Calculated properties

crystal; space group; system; functional; remark; effective mass of electrons [mₑ]; experiment
GeS; -; two-dimensional crystal; r2SCAN+rVV10; doubtful; 0.18; -
rock-salt RbBr; Fm-3m; under biaxial strain of +3% in the (110) plane; DFT-PBE; -; 0.39; -
monoclinic Ge2SnN4; Cc; -; DFT-PBEsol; -; 0.15; -
anatase TiO2; I41/amd; -1.6% biaxial strain in the (100) plane; DFT-PBE; -; 0.59; unstrained TiO2 (anatase, I41/amd): electron mass = 1 m_e (single crystal)